Computed values

When Mg on Cu's site next to Zn on Cu's site in Cu2O [Pn-3m] is calculated with hybrid DFT (HSE06) (remark: the host may rearrange around Mg_Cu–Zn_Cu(+1)), the total spin moment for q = +1 is 1 Bohr magnetons.
When the P–Sb complex (P_Ge–Sb_Si) in zincblende SiGe [No. 216] (modeled as an ordered alloy) is calculated with hybrid DFT (HSE06) (remark: P_Ge–Sb_Si(+2) can rearrange into a lower defect), the total spin moment for q = +2 is 0 Bohr magnetons.
We ran hybrid DFT (HSE06) on the Mg–S complex (Mg_Hf–S_O) in baddeleyite-type HfO2 and found that its total spin moment for q = +2 is 0 Bohr magnetons, its total spin moment for q = 0 is 0 Bohr magnetons and its total spin moment for q = -2 is 0 Bohr magnetons.
We ran hybrid DFT (HSE06) on the Be–vacancy complex (Be_B–Vac_As) in cubic BAs (remark: Be_B–v_As can rearrange into a lower defect) and found that its total spin moment for q = 0 is 0 Bohr magnetons.
We ran hybrid DFT (HSE06) on the C–Mg complex (C_B–Mg_B) in h-BN [No. 194] and found that its total spin moment for q = +1 is 1 Bohr magnetons and its total spin moment for q = 0 is 0 Bohr magnetons.
When a vacancy of C next to a vacancy of C in 4H-SiC [P63mc] is calculated with hybrid DFT (HSE06), the total spin moment for q = +4 is 0 Bohr magnetons, the total spin moment for q = +3 is 1 Bohr magnetons, the total spin moment for q = +2 is 0 Bohr magnetons, the total spin moment for q = +1 is 1 Bohr magnetons, the total spin moment for q = 0 is 0 Bohr magnetons and the total spin moment for q = -1 is 1 Bohr magnetons.
We ran hybrid DFT (HSE06) on the As–C complex (As_N–C_Ga) in GaN (remark: As_N–C_Ga can rearrange into a lower defect) and found that its total spin moment for q = +3 is 0 Bohr magnetons.
We ran hybrid DFT (HSE06) on the N–vacancy complex (N_O–Vac_Al) in theta-Al2O3 (remark: N_O–v_Al(-3) may not be converged; N_O–v_Al can rearrange into a lower defect) and found that its total spin moment for q = -3 is 1 Bohr magnetons.
When the Ga–O complex (Ga_In–O_i) in cubic In2O3 is calculated with hybrid DFT (HSE06), the total spin moment for q = +2 is 0 Bohr magnetons, the total spin moment for q = +1 is 1 Bohr magnetons and the total spin moment for q = 0 is 0 Bohr magnetons.
When Ga on Al's site next to Zn on Al's site in wurtzite AlN [P63mc] is calculated with hybrid DFT (HSE06), the total spin moment for q = +1 is 2 Bohr magnetons, the total spin moment for q = 0 is 1 Bohr magnetons and the total spin moment for q = -1 is 0 Bohr magnetons.
We ran hybrid DFT (HSE06) on the Ge–O complex (Ge_Zr–O_i) in monoclinic ZrO2 [No. 14] and found that its total spin moment for q = +2 is 0 Bohr magnetons, its total spin moment for q = +1 is 1 Bohr magnetons, its total spin moment for q = 0 is 0 Bohr magnetons, its total spin moment for q = -2 is 0 Bohr magnetons and its total spin moment for q = -4 is 0 Bohr magnetons.
We ran hybrid DFT (HSE06) on N on S's site in 2H-MoS2 [P63/mmc] and found that its total spin moment for q = 0 is 1 Bohr magnetons and its total spin moment for q = -1 is 0 Bohr magnetons.
When the N–vacancy complex (N_O–Vac_O) in MgO is calculated with hybrid DFT (HSE06), the total spin moment for q = +2 is 1 Bohr magnetons, the total spin moment for q = +1 is 0 Bohr magnetons, the total spin moment for q = 0 is 1 Bohr magnetons and the total spin moment for q = -1 is 0 Bohr magnetons.
We ran hybrid DFT (HSE06) on the Be–vacancy complex (Be_Ga–Vac_As) in GaAs and found that its total spin moment for q = +2 is 0 Bohr magnetons and its total spin moment for q = 0 is 0 Bohr magnetons.
We ran hybrid DFT (HSE06) on O on P's site next to Si on Ga's site in zinc-blende GaP [F-43m] and found that its total spin moment for q = +2 is 0 Bohr magnetons and its total spin moment for q = 0 is 0 Bohr magnetons.
When the C–S complex (C_O–S_O) in alpha-quartz SiO2 is calculated with hybrid DFT (HSE06), the total spin moment for q = +1 is 1 Bohr magnetons and the total spin moment for q = 0 is 0 Bohr magnetons.